{"compound": "Ni2VS3", "space_group": "P21/m", "method": "r2SCAN with spin–orbit coupling", "local orbital moment on V with [0.17 0 1] as the spin quantisation axis [Bohr magnetons]": -0.002}
{"compound": "V2Ni3Ir4", "space_group": "C2/m, No. 12", "method": "r2SCAN with spin–orbit coupling", "local orbital moment on V with [−0.80 0 1] as the spin quantisation axis [Bohr magnetons]": -0.008, "local orbital moment on V with [1 0 0.93] as the spin quantisation axis [Bohr magnetons]": -0.006}
{"compound": "TlMnCrCl6", "space_group": "P312", "method": "r2SCAN with spin–orbit coupling", "orbital moment μ_L of Mn for spins parallel to the c axis [Bohr magnetons]": 0.005, "m_orb(Mn) for M ∥ [1 −1 0] [Bohr magnetons]": 0.004, "m_orb(Cr) for M ∥ [1 −1 0] [Bohr magnetons]": -0.018}
{"compound": "WCo3", "space_group": "Pmmn, No. 59", "method": "r2SCAN with spin–orbit coupling", "orbital moment μ_L of W for spins parallel to the c axis [Bohr magnetons]": 0.015, "orbital moment μ_L of W for b-axis magnetisation [Bohr magnetons]": 0.000}
{"compound": "MgFeAl4", "space_group": "Pmma, No. 51", "method": "r2SCAN with spin–orbit coupling", "orbital moment μ_L of Fe for b-axis magnetisation [Bohr magnetons]": 0.032, "orbital moment μ_L of Fe for spins parallel to the c axis [Bohr magnetons]": 0.024}
{"compound": "LiSrMoF6", "space_group": "P312, No. 149", "method": "r2SCAN with spin–orbit coupling", "orbital moment μ_L of Mo for spins parallel to the c axis [Bohr magnetons]": -0.071, "m_orb(Mo) for M ∥ [1 −1 0] [Bohr magnetons]": -0.066}
{"compound": "LaCrFeC2", "space_group": "I-4m2, No. 119", "method": "r2SCAN with spin–orbit coupling", "orbital moment μ_L of La for spins parallel to the c axis [Bohr magnetons]": -0.010, "orbital moment μ_L of Cr for spins parallel to the c axis [Bohr magnetons]": 0.014, "lanthanum orbital moment m_orb for S ∥ a [Bohr magnetons]": -0.009}
{"compound": "rock-salt manganese mononitride", "method": "r2SCAN with spin–orbit coupling", "orbital moment μ_L of Mn for spins parallel to the c axis [Bohr magnetons]": -0.002, "orbital moment μ_L of N for spins parallel to the c axis [Bohr magnetons]": 0.005, "manganese orbital moment m_orb for S ∥ a [Bohr magnetons]": -0.006}
{"compound": "CoPt4", "space_group": "R-3m, No. 166", "method": "r2SCAN with spin–orbit coupling", "cobalt orbital moment m_orb for S ∥ a [Bohr magnetons]": 0.044}
{"compound": "MnAlGeO5", "space_group": "Pnnm", "method": "r2SCAN with spin–orbit coupling", "manganese orbital moment m_orb for S ∥ a [Bohr magnetons]": -0.017}
{"compound": "Y2FeIrSi2", "space_group": "P-4m2, No. 115", "method": "r2SCAN with spin–orbit coupling", "orbital moment μ_L of Fe for b-axis magnetisation [Bohr magnetons]": 0.049, "iron orbital moment m_orb for S ∥ a [Bohr magnetons]": 0.049}
{"compound": "YW2Fe10", "space_group": "Immm, No. 71", "method": "r2SCAN with spin–orbit coupling", "orbital moment μ_L of Y for spins parallel to the c axis [Bohr magnetons]": -0.016, "orbital moment μ_L of W for spins parallel to the c axis [Bohr magnetons]": 0.040, "yttrium orbital moment m_orb for S ∥ a [Bohr magnetons]": -0.016, "tungsten orbital moment m_orb for S ∥ a [Bohr magnetons]": 0.048}
{"compound": "Zr2Co3Ru", "space_group": "P63/mmc, No. 194", "method": "r2SCAN with spin–orbit coupling", "orbital moment μ_L of Zr for spins parallel to the c axis [Bohr magnetons]": -0.014, "zirconium orbital moment m_orb for S ∥ a [Bohr magnetons]": -0.014, "ruthenium orbital moment m_orb for S ∥ a [Bohr magnetons]": -0.001}
{"compound": "ZrMnAl2", "space_group": "Cmcm, No. 63", "method": "r2SCAN with spin–orbit coupling", "orbital moment μ_L of Zr for b-axis magnetisation [Bohr magnetons]": -0.009, "orbital moment μ_L of Mn for b-axis magnetisation [Bohr magnetons]": 0.018, "zirconium orbital moment m_orb for S ∥ a [Bohr magnetons]": -0.018, "manganese orbital moment m_orb for S ∥ a [Bohr magnetons]": 0.021}
{"compound": "HfTiMnCo", "space_group": "P4mm, No. 99", "method": "r2SCAN with spin–orbit coupling", "orbital moment μ_L of Hf for spins parallel to the c axis [Bohr magnetons]": -0.011, "orbital moment μ_L of Ti for spins parallel to the c axis [Bohr magnetons]": 0.001, "m_orb(Hf) for M ∥ [110] [Bohr magnetons]": -0.008, "m_orb(Ti) for M ∥ [110] [Bohr magnetons]": -0.005}
{"compound": "CoPt", "space_group": "I41/amd, No. 141", "method": "r2SCAN with spin–orbit coupling", "orbital moment μ_L of Co for spins parallel to the c axis [Bohr magnetons]": 0.057, "orbital moment μ_L of Pt for spins parallel to the c axis [Bohr magnetons]": 0.088, "m_orb(Co) for M ∥ [110] [Bohr magnetons]": 0.084, "m_orb(Pt) for M ∥ [110] [Bohr magnetons]": 0.097}
{"compound": "Ti2TaPt9", "space_group": "P4/mmm", "method": "r2SCAN with spin–orbit coupling", "tantalum orbital moment m_orb for S ∥ a [Bohr magnetons]": -0.023}
{"compound": "NbMnRh6", "space_group": "P4/mmm, No. 123", "method": "r2SCAN with spin–orbit coupling", "orbital moment μ_L of Mn for spins parallel to the c axis [Bohr magnetons]": 0.024, "manganese orbital moment m_orb for S ∥ a [Bohr magnetons]": 0.019}
{"compound": "MnZnB", "space_group": "Cmcm, No. 63", "method": "r2SCAN with spin–orbit coupling", "local orbital moment on Mn with [0.18 1 0] as the spin quantisation axis [Bohr magnetons]": 0.005, "orbital moment μ_L of Mn for spins parallel to the c axis [Bohr magnetons]": 0.003}
{"compound": "RhPt4", "space_group": "R-3m, No. 166", "method": "r2SCAN with spin–orbit coupling", "orbital moment μ_L of Rh for spins parallel to the c axis [Bohr magnetons]": 0.071, "rhodium orbital moment m_orb for S ∥ a [Bohr magnetons]": 0.039}
{"compound": "FePt2Zn", "space_group": "I4/mmm, No. 139", "method": "r2SCAN with spin–orbit coupling", "orbital moment μ_L of Fe for spins parallel to the c axis [Bohr magnetons]": 0.066, "orbital moment μ_L of Pt for spins parallel to the c axis [Bohr magnetons]": 0.073, "iron orbital moment m_orb for S ∥ a [Bohr magnetons]": 0.064, "platinum orbital moment m_orb for S ∥ a [Bohr magnetons]": 0.068}
{"compound": "Hf6MnAl2", "space_group": "P-62m, No. 189", "method": "r2SCAN with spin–orbit coupling", "orbital moment μ_L of Mn for spins parallel to the c axis [Bohr magnetons]": -0.032}
{"compound": "MgCoSb", "space_group": "P4/nmm, No. 129", "method": "r2SCAN with spin–orbit coupling", "cobalt orbital moment m_orb for S ∥ a [Bohr magnetons]": 0.055}
{"compound": "Cs2GdYS4", "space_group": "P-3m1, No. 164", "method": "r2SCAN with spin–orbit coupling", "local orbital moment on Gd with [0.07 0.13 1] as the spin quantisation axis [Bohr magnetons]": 0.018, "gadolinium orbital moment m_orb for S ∥ a [Bohr magnetons]": 0.017}